Calculations on WC-type molybdenum monophosphide with LDA yield a bulk resistivity × MFP, basal plane of 12.47 10⁻¹⁶ Ω m² and a (ρλ)_c of 8.954 10⁻¹⁶ Ω m².
With r2SCAN, we obtain for monoclinic Tl2HSeBr [P2_1/m, #11] (+2.4% equibiaxial strain in (001)) a lowest zone-center optical phonon frequency (negative if imaginary) of 13.20 cm⁻¹, an average ε_∞ of 5.794 and a polarization-averaged long-wavelength refractive index of 2.407.
Calculations on tetragonal LiY2AuO2Te2 [P-4m2, #115] with revTPSS (remark: doubtful: it includes the strain energy of another functional's geometry) yield a formation energy per atom of -2.0 eV/atom.
With r2SCAN, we obtain for CoNiCu [P3m1] a lattice parameter along the a axis of 2.477 angstrom, a cell parameter along the c axis of 6.175 angstrom, a calculated density of 9.169 g/cc and an average nearest-neighbour interatomic distance of 2.460 angstrom.